Computed values

[Co(C2H5O7P2)(H2O)4]⁻ in aqueous solution, octahedral, quartet, ligand bound by 2 phosphoryl O, protonated at alcohol O and phosphoryl O; ligand, in any protonation state: 1-hydroxyethane-1,1-diphosphonate / B3LYP-D4/C-PCM with no outer waters / shortest bond length from Co to the ligand's phosphoryl O 2.047 Å / longest bond length from Co to the ligand's phosphoryl O 2.104 Å / shortest bond length from Co to water 2.151 Å / longest bond length from Co to water 2.169 Å